DFT results

r2SCAN run on Cu2GaSr (R-3m) finished: magnitude of the Cu quadrupole coupling constant = 34.0 MHz, highest nuclear quadrupole resonance frequency of copper = 17.0 MHz, principal component of the electric field gradient at the gallium site = 9.29 ×10²¹ V/m², asymmetry parameter of the electric field gradient at Ga = 0.00, magnitude of the Ga quadrupole coupling constant = 38.4 MHz, highest nuclear quadrupole resonance frequency of gallium = 19.2 MHz
r2SCAN run on Ca2InNi4Sb3 (P-4m2) finished: magnitude of the In quadrupole coupling constant = 176 MHz, highest nuclear quadrupole resonance frequency of indium = 29.3 MHz
r2SCAN run on CuNi5Ti2 (I4/mmm) finished: magnitude of the Cu quadrupole coupling constant = 9.15 MHz, highest nuclear quadrupole resonance frequency of copper = 4.57 MHz
r2SCAN run on AsBa2F7 (C2/c) finished: magnitude of the As quadrupole coupling constant = 128 MHz, highest nuclear quadrupole resonance frequency of arsenic = 64.4 MHz
r²SCAN+U run on CoLa2NiO6 (P2_1/c) finished: magnitude of the Ni quadrupole coupling constant = 0.667 MHz, highest nuclear quadrupole resonance frequency of nickel = 0.384 MHz, principal component of the electric field gradient at the cobalt site = 12.5 ×10²¹ V/m², asymmetry parameter of the electric field gradient at Co = 0.13, magnitude of the Co quadrupole coupling constant = 127 MHz, highest nuclear quadrupole resonance frequency of cobalt = 27.1 MHz
r2SCAN run on Mg2MnPd6 (P42/mnm) finished: magnitude of the Mn quadrupole coupling constant = 11.5 MHz, highest nuclear quadrupole resonance frequency of manganese = 3.18 MHz
r²SCAN+U run on CrCuO6Sb (P4_2nm) finished: magnitude of the Cr quadrupole coupling constant = 32.6 MHz, highest nuclear quadrupole resonance frequency of chromium = 16.6 MHz, principal component of the electric field gradient at the antimony site = 4.99 ×10²¹ V/m², asymmetry parameter of the electric field gradient at Sb = 0.12, magnitude of the Sb quadrupole coupling constant = 65.5 MHz, highest nuclear quadrupole resonance frequency of antimony = 19.6 MHz
r²SCAN+U+rVV10 run on Cl6CuNaPu (P-31c) finished: magnitude of the Cu quadrupole coupling constant = 6.12 MHz, highest nuclear quadrupole resonance frequency of copper = 3.32 MHz, principal component of the electric field gradient at the chlorine site = -6.05 ×10²¹ V/m², asymmetry parameter of the electric field gradient at Cl = 0.48, magnitude of the Cl quadrupole coupling constant = 12.0 MHz, highest nuclear quadrupole resonance frequency of chlorine = 6.20 MHz
r2SCAN run on HfNi2P2 (P-3m1) finished: magnitude of the Ni quadrupole coupling constant = 13.0 MHz, highest nuclear quadrupole resonance frequency of nickel = 6.51 MHz, principal component of the electric field gradient at the phosphorus site = 0.21 ×10²¹ V/m², asymmetry parameter of the electric field gradient at P = 0.00
r²SCAN+rVV10 run on NaInPaBr6 (P-31c) finished: magnitude of the In quadrupole coupling constant = 8.07 MHz, highest nuclear quadrupole resonance frequency of indium = 1.35 MHz, principal component of the electric field gradient at the bromine site = 8.41 ×10²¹ V/m², asymmetry parameter of the electric field gradient at Br = 0.73, magnitude of the Br quadrupole coupling constant = 62.8 MHz, highest nuclear quadrupole resonance frequency of bromine = 34.1 MHz
r2SCAN run on Ca2Ga4Pd3Zn (P-4m2) finished: magnitude of the Zn quadrupole coupling constant = 2.88 MHz, highest nuclear quadrupole resonance frequency of zinc = 0.865 MHz
r2SCAN run on AlVZr (Imma) finished: magnitude of the V quadrupole coupling constant = 1.96 MHz, highest nuclear quadrupole resonance frequency of vanadium = 0.415 MHz, principal component of the electric field gradient at the aluminum site = 2.71 ×10²¹ V/m², asymmetry parameter of the electric field gradient at Al = 0.49, magnitude of the Al quadrupole coupling constant = 9.61 MHz, highest nuclear quadrupole resonance frequency of aluminum = 2.76 MHz